Simulation summary

| formula | case | theory | remark | core-level Si 2p3/2 binding energy (from the vacuum level of the adsorbate-free surface, calibrated to one measured line) [eV] | core-level Si 2p3/2 binding-energy shift (relative to the substrate's own line) [eV] | initial-state part of the Si 2p3/2 shift (relative to the substrate's own line) [eV] | final-state (screening) part of the Si 2p3/2 shift (relative to the substrate's own line) [eV] |
|---|---|---|---|---|---|---|---|
| clean Si(100)-p(2×2) with buckled dimers | Si atom (bonded to H and 3 N) of intact adsorbed SiH(NMe2)3, coverage 0.85 per nm² | r2SCAN ΔSCF on r2SCAN+rVV10 geometries | its lab check passed, but had no case like this; at best metastable, as a reacted form is lower | 108.05 | 3.81 | 2.58 | 1.23 |